Compound & Symmetry & Theory & Formation enthalpy [eV per atom] & lab value \\
\hline
HgCsSb & Pbca, orthorhombic & r2SCAN meta-GGA & -0.42 & - \\
VRe2B & Cmcm & r2SCAN meta-GGA & -0.41 & - \\
PbSb & P6$_{3}$/mmc, hexagonal & DFT-LDA & 0.09 & - \\
La7Te8 & P4332 & r2SCAN+rVV10 & -1.85 & - \\
LiMgHfB6 & P-6m2 & r2SCAN meta-GGA & -0.43 & - \\
B$_{2}$AsP & Pna2$_{1}$, orthorhombic & HSE06 hybrid DFT & -0.29 & - \\
GeSiS3 & P21/c & r2SCAN+rVV10 & -0.55 & - \\
Zr$_{2}$SiSe & P6$_{3}$/mmc, hexagonal & r2SCAN meta-GGA & -1.01 & - \\
Sr2H2O & P-3m1 & HSE06 hybrid DFT & -1.41 & - \\
Ru$_{2}$Re$_{3}$TiB$_{9}$ & P$\bar{6}$2m, hexagonal & r2SCAN meta-GGA & -0.36 & - \\
cinnabar HgTe & - & r2SCAN+rVV10 & -0.15 & HgTe (F-43m): formation enthalpy = -33.9 kJ/mol (298 K) \\
SeS & P3221 & vdW-DF-cx & 0.05 & - \\
TiMnBi$_{2}$O$_{6}$ & Pc, monoclinic & r2SCAN+U & -2.08 & - \\
CuPN$_{2}$ & I$\bar{4}$m2, tetragonal & r2SCAN meta-GGA & -0.15 & - \\
W5O12F2 & Cmmm & r2SCAN meta-GGA & -2.28 & - \\
ZnCdSi$_{2}$P$_{4}$ & I$\bar{4}$, tetragonal & r2SCANh & -0.35 & - \\
NiPbNa$_{2}$O$_{4}$ & P2/m, monoclinic & r2SCAN+U & -1.46 & - \\
MoInCu$_{2}$O$_{4}$ & R$\bar{3}$m, rhombohedral & r2SCAN+U & -1.41 & - \\
RhP$_{2}$ & Pa$\bar{3}$, cubic & optB86b-vdW & -0.53 & - \\
CaNb2O4 & Pbcm & r2SCAN+rVV10 & -2.97 & - \\
SrSe$_{3}$ & P$\bar{4}$2$_{1}$m, tetragonal & r2SCAN+rVV10 & -1.16 & - \\
Pd$_{3}$TeSe$_{3}$ & R3m, rhombohedral & rev-vdW-DF2 & -0.27 & - \\
MgAs$_{2}$ & I4$_{1}$22, tetragonal & r2SCAN meta-GGA & -0.43 & - \\
GaTi$_{2}$N & P6$_{3}$/mmc, hexagonal & r2SCAN meta-GGA & -1.33 & - \\